Computed values

a parallel-plate capacitor of wurtzite-type Al₀.₆₇Sc₀.₃₃N(0001) with both Pt(111) plates grounded (8 cation planes thick, ordered alloy with zigzag chains of the rarer cation, fcc Pt strained to fit the film, single domain, with 1/3 F added for each outermost cation at its top interface) was studied in RPBE on r²SCAN+rVV10 geometries (remark: not checked against measurements; an interface reacted), where its change in mean electron barrier of both interfaces on polarization reversal (Pup − P_down) equals -0.74 eV and its Eup − E_down per unit area equals 0.09 J/m².